Simulation summary

1. Zr4GaC2 (space group Cmcm, no. 63): r2SCAN, quasi-harmonic to first order r2SCAN-calculated average linear thermal expansivity at T = 300 K 6.4 ×10⁻⁶ K⁻¹, r2SCAN average linear TEC in the range 300–1000 K 7.2 ×10⁻⁶ K⁻¹, average Grüneisen parameter at 300 K (r2SCAN) 1.39, (∂P/∂T)_V at 300 K (r2SCAN) 3.02 MPa/K
2. C40 niobium disilicide: r2SCAN, quasi-harmonic to first order r2SCAN-calculated average linear thermal expansivity at T = 300 K 7.2 ×10⁻⁶ K⁻¹, r2SCAN average linear TEC in the range 300–1000 K 8.0 ×10⁻⁶ K⁻¹, average Grüneisen parameter at 300 K (r2SCAN) 1.56, (∂P/∂T)_V at 300 K (r2SCAN) 3.87 MPa/K [experimental value: linear thermal expansion coefficient 11.7 10⁻⁶/K (hexagonal)]
3. LaRh2P2 (space group P4/nmm, no. 129): r2SCAN, quasi-harmonic to first order r2SCAN-calculated average linear thermal expansivity at T = 300 K 10.7 ×10⁻⁶ K⁻¹, r2SCAN average linear TEC in the range 300–1000 K 11.5 ×10⁻⁶ K⁻¹, average Grüneisen parameter at 300 K (r2SCAN) 2.20, (∂P/∂T)_V at 300 K (r2SCAN) 5.00 MPa/K
4. Mg2ScCr3S8 (space group R-3m): r2SCAN+rVV10, quasi-harmonic to first order r2SCAN-calculated average linear thermal expansivity at T = 300 K 6.6 ×10⁻⁶ K⁻¹, r2SCAN average linear TEC in the range 300–1000 K 7.6 ×10⁻⁶ K⁻¹, average Grüneisen parameter at 300 K (r2SCAN) 0.89, (∂P/∂T)_V at 300 K (r2SCAN) 1.67 MPa/K
5. Zr6AlC4 (space group Cmcm, no. 63): r2SCAN, quasi-harmonic to first order r2SCAN-calculated average linear thermal expansivity at T = 300 K 6.0 ×10⁻⁶ K⁻¹, r2SCAN average linear TEC in the range 300–1000 K 6.9 ×10⁻⁶ K⁻¹, average Grüneisen parameter at 300 K (r2SCAN) 1.36, (∂P/∂T)_V at 300 K (r2SCAN) 2.98 MPa/K
6. Sc2CuGa8 (space group P4/mmm, no. 123): r2SCAN, quasi-harmonic to first order r2SCAN-calculated average linear thermal expansivity at T = 300 K 18.1 ×10⁻⁶ K⁻¹, average Grüneisen parameter at 300 K (r2SCAN) 1.87, (∂P/∂T)_V at 300 K (r2SCAN) 4.45 MPa/K
7. RaSr2MgSi2O8 (space group P-3m1): r2SCAN, quasi-harmonic to first order r2SCAN-calculated average linear thermal expansivity at T = 300 K 12.4 ×10⁻⁶ K⁻¹, r2SCAN average linear TEC in the range 300–1000 K 13.7 ×10⁻⁶ K⁻¹, average Grüneisen parameter at 300 K (r2SCAN) 1.73, (∂P/∂T)_V at 300 K (r2SCAN) 3.94 MPa/K
8. Mg3ZnSe4 (space group P-43m, no. 215): r2SCAN, quasi-harmonic to first order r2SCAN-calculated average linear thermal expansivity at T = 300 K 6.5 ×10⁻⁶ K⁻¹, r2SCAN average linear TEC in the range 300–1000 K 7.3 ×10⁻⁶ K⁻¹, average Grüneisen parameter at 300 K (r2SCAN) 0.68, (∂P/∂T)_V at 300 K (r2SCAN) 1.02 MPa/K
9. Ta5N6 (space group P63/mcm): r2SCAN, quasi-harmonic to first order r2SCAN-calculated average linear thermal expansivity at T = 300 K 5.6 ×10⁻⁶ K⁻¹, r2SCAN average linear TEC in the range 300–1000 K 6.77 ×10⁻⁶ K⁻¹, average Grüneisen parameter at 300 K (r2SCAN) 1.83, (∂P/∂T)_V at 300 K (r2SCAN) 5.11 MPa/K
10. two-layer pseudowollastonite (calcium metasilicate) (space group C2/c, no. 15): r2SCAN, quasi-harmonic to first order r2SCAN-calculated average linear thermal expansivity at T = 300 K 12.9 ×10⁻⁶ K⁻¹, r2SCAN average linear TEC in the range 300–1000 K 14.2 ×10⁻⁶ K⁻¹, average Grüneisen parameter at 300 K (r2SCAN) 1.51, (∂P/∂T)_V at 300 K (r2SCAN) 3.26 MPa/K [experimental value: linear thermal expansion coefficient 11.2 10⁻⁶/K (α, 298 to 973 K)]
11. CuAu-type copper indium sulfide: r2SCAN, quasi-harmonic to first order r2SCAN-calculated average linear thermal expansivity at T = 300 K 8.9 ×10⁻⁶ K⁻¹, r2SCAN average linear TEC in the range 300–1000 K 9.7 ×10⁻⁶ K⁻¹, average Grüneisen parameter at 300 K (r2SCAN) 1.09, (∂P/∂T)_V at 300 K (r2SCAN) 1.94 MPa/K
12. Tm13In2 (space group C2/m, no. 12): r2SCAN+rVV10, quasi-harmonic to first order r2SCAN-calculated average linear thermal expansivity at T = 300 K 9.5 ×10⁻⁶ K⁻¹, r2SCAN average linear TEC in the range 300–1000 K 9.8 ×10⁻⁶ K⁻¹, average Grüneisen parameter at 300 K (r2SCAN) 0.95, (∂P/∂T)_V at 300 K (r2SCAN) 1.42 MPa/K